r2SCAN gives MoW₄ (No. 87) a bulk modulus of 311 GPa.
r2SCAN gives AlGaHgS₄ (No. 82) an electron mass (in the ab plane) of 0.24 m_e and an electron mass (along c) of 0.36 m_e.
r²SCAN+rVV10 gives C₁₀H₂₄BrN₂NaO₅ (No. 5) a bulk modulus of 20 GPa.
r2SCAN gives In₂BaAs₂O₇ (No. 155) an electrons per atom (filled shells, Ba 5p) of 5.9, a band centre from the valence band top (filled shells, Ba 5p) of -11.06 eV, an electrons per atom (filled shells, In 5s) of 0.6, a band centre from the valence band top (filled shells, In 5s) of -5.15 eV, an electrons per atom (filled shells, In 5p) of 0.8 and a band centre from the valence band top (filled shells, In 5p) of -3.06 eV.
r²SCAN+rVV10 gives C₂₂H₁₆F₆N₄O₈S₂U (No. 2) a formation energy of -0.61 eV per atom.
r2SCAN predicts that Ga₇AuLa₂ (No. 99) has a states at the Fermi level of 0.27 per eV per atom.
r2SCAN predicts that Ir₃NiSb₈ (No. 10) has a reflectance (450 nm) of 48 %, a reflectance (550 nm) of 45 %, a reflectance (633 nm) of 44 % and a reflectance (650 nm) of 44 %.
r²SCAN+rVV10 predicts that LiGeSbF6 (P3) has a volume of 13.7 Å³ per atom.